NaHgPO$_{4}$(100) (Cmcm), outermost layer O, subsurface NaHgPO$_{2}$, from the bulk band edges; DFT-r2SCAN; valence band maximum below the vacuum level: 7.04 eV
La3Gd5O12 (I212121), (011) surface, ending in GdO2 over LaGdO2, from the bulk band edges; DFT-r2SCAN; valence band maximum below the vacuum level: 4.63 eV
Mg$_{2}$SnSiP$_{4}$ (I$\bar{4}$), Si monovacancy ($\mathrm{V_{Si}}$); r2SCAN with HSE06 band edges; ZPL energy for hole capture by the -2 charge state: 1.53 eV; lattice relaxation energy for hole capture by the -2 charge state: 0.44 eV; mean phonon energy E$_{ph}$ for capture of a hole by the -2 charge state: 16 meV; Huang–Rhys factor (lower bound) for hole capture in the -2 charge state: 28.5; classical hole capture barrier from the configuration coordinate diagram (initial charge -2): 0.66 eV; free-to-bound emission peak (radiative hole capture, initial q = -2): 1.09 eV
NdAu₂Ge₂ (I4/mmm, #139), (001) surface plane, terminated by half a layer of Au, with Ge beneath; DFT-r2SCAN; mean in-plane tensile surface stress: 0.9 N/m
Bi$_{25}$GaO$_{39}$ (P1), Bi antisite on the Ga site ($\mathrm{Bi_{Ga}}$); DD-RSH-CAM (remark: further charges may be stable); (2+/+) charge transition level above the VBM: 1.75 eV; (2+/+) charge transition level below the CBM: 2.29 eV; (+/0) charge transition level above the VBM: 2.05 eV; donor ionization energy (+/0): 2.00 eV
CePdGa$_{6}$(001) (P4/mmm), outermost layer half a plane of Ce, subsurface Ga; DFT-r2SCAN; surface energy γ: 1.17 J/m^2
zircon-type bismuth vanadium tetraoxide, Cl atom occupying an O lattice site ($\mathrm{Cl_{O}}$); DFT-HSE06 (remark: further charges may be stable); (+/0) charge transition level above the VBM: 2.39 eV; donor ionization energy (+/0): 1.35 eV
Cs$_{3}$NaPt$_{2}$(CN)$_{8}$·3H$_{2}$O(010) (C2/c), outermost layer Pt$_{2}$C$_{8}$N$_{6}$, subsurface 2 N; r2SCAN+rVV10; calculated surface bandgap E$_{g}$: 2.33 eV
Al$_{7}$BN$_{8}$ (Cm), C at an interstitial site ($\mathrm{C_{i}}$); DFT-HSE06; (+/0) charge transition level above the VBM: 2.46 eV; donor ionization energy (+/0): 2.59 eV; acceptor ionization energy (0/-): 3.52 eV; (0/-) charge transition level below the CBM: 1.53 eV; (-/2-) charge transition level above the VBM: 3.77 eV; (-/2-) charge transition level below the CBM: 1.29 eV
Cu7Ag (Fm-3m), dilute Bi solute; DFT-r2SCAN (remark: it replaces Cu); enthalpy of solution at saturation: 1.14 eV; volume change ΔV: 15.8 Å³ per solute atom
Na$_{4}$HgP$_{2}$ (R$\bar{3}$m), P antisite on the Hg site ($\mathrm{P_{Hg}}$); r2SCAN+rVV10 with HSE06 band edges; emission FWHM at 300 K for electron capture in charge state +1: 0.40 eV
LaAlSi$_{2}$(0001) (P$\bar{3}$m1), outermost layer Al, subsurface Si; DFT-r2SCAN; mean in-plane tensile surface stress: 0.3 N/m
In6WO12 (R-3), (0001) surface, ending in 3 O over 3 O and 3 In, from the bulk band edges; DFT-r2SCAN; valence band maximum below the vacuum level: 7.32 eV
hexagonal gallium mononitride(11$\bar{2}$0), outermost layer GaN, subsurface GaN, from the bulk band edges; DFT-r2SCAN; conduction band minimum below the vacuum level: 3.68 eV; vs lab value: GaN (P63mc): electron affinity = 4.1 eV (n-type)
L12 titanium trialuminide(110), outermost layer half a plane of TiAl, subsurface 2 Al; DFT-r2SCAN; vacuum work function: 4.20 eV
beta-Ga2O3 (C2/m), N on O's site, site 4i at 0.5 0 0.76; DFT-HSE06; (+/0) charge transition level above the VBM: 1.64 eV; donor ionization energy (+/0): 2.57 eV; acceptor ionization energy (0/-): 2.97 eV; (0/-) charge transition level below the CBM: 1.23 eV; vs lab value: Ga2O3 (β, C2/m): defect level above the valence band = 0.165 eV (film, for N, acceptor)